Calculated properties

compound, case, theory, result
CH₃CH(CH₃)NCCH₂(ads) on NiSi₂(111) with Si termination, -, rev-vdW-DF2, "shortest C–Si bond length between adsorbate and surface 1.95 Å; shortest C–Ni bond length between adsorbate and surface 2.03 Å; shortest N–Si bond length between adsorbate and surface 1.77 Å; longest intra-adsorbate C-C bond length 1.53 Å; r_max(C–N), adsorbate-internal bonds 1.47 Å"
C₂H₂* on Ni/Si-terminated NiSi(111) with Si* preadsorbed at 13.0 nm⁻², A = 1.16 nm², rev-vdW-DF2, "shortest C–Si bond length between adsorbate and surface 1.88 Å; r_max(C–H), adsorbate-internal bonds 1.11 Å; d(C–C) in the adsorbate 1.54 Å"